Calculated properties

Compound	Symmetry	System	Method	Remark	Surface energy per unit area [J/m^2]
Ca2MoN3	P-1, triclinic	(001) surface, film thickness 11.8 Å	r2SCAN+D3(BJ)	-	1.17
AgNiSc2	P4/mmm, tetragonal	(110) surface, film thickness 4.5 Å	r2SCAN meta-GGA	-	1.20
Ag2GaSnSr	Imm2, orthorhombic	(010) surface, film thickness 9.0 Å	r2SCAN+SOC	-	0.81
CdS3Zn2	Cmc21, orthorhombic	(110) surface, film thickness 5.8 Å	r2SCAN meta-GGA	-	0.51
Al4AsInP4	R3m, rhombohedral	(11-20) surface, film thickness 5.9 Å	PET-OMAD-S+D3(BJ) (machine-learned potential)	-	1.18
orthorhombic EuF3	-	(100) surface, film thickness 9.9 Å	DFT (PBEsol)	-	0.88
MnNb2Pd	P4/mmm, tetragonal	(110) surface, film thickness 6.1 Å	r2SCAN meta-GGA	-	2.18
Cd2Hg2STe3	Cm, monoclinic	(010) surface, film thickness 6.7 Å	HISS	doubtful: it includes the strain energy of another functional's geometry	0.23
Pt2ScZn	I-4m2, tetragonal	(100) surface, film thickness 7.6 Å	r2SCAN meta-GGA	-	1.81
YIn6	P4/nbm	(101) surface, 7.7 Å film	HSE06 hybrid DFT	doubtful: it includes the strain energy of another functional's geometry	0.52
SrSnO3	R-3c	(11-20) surface, 11.5 Å film	HSE06 hybrid DFT	-	1.24
MgLu2TiO6	P21/c	(010) surface, 8.3 Å film	r2SCAN meta-GGA	-	1.52